r2SCAN run on zincblende cadmium telluride [F-43m], Br-vacancy pair (Br_Te–V_Cd), defect charge of -1 (remark: such values missed their lab check, which had only other elements) finished: initial-state Te 3d binding-energy shift from the perfect crystal (mean over 3 atoms 3.4 Å from the defect's centre) = -0.74 eV, initial-state Cd 3d binding-energy shift from the perfect crystal (mean over 3 atoms 3.6 Å from the defect's centre) = -0.05 eV, initial-state Cd 3d binding-energy shift from the perfect crystal (mean over 4 atoms 4.8 Å from the defect's centre) = -0.38 eV, initial-state Te 3d binding-energy shift from the perfect crystal (mean over 3 atoms 5.7 Å from the defect's centre) = -0.09 eV, initial-state Cd 3d binding-energy shift from the perfect crystal (mean over 3 atoms 5.8 Å from the defect's centre) = -0.42 eV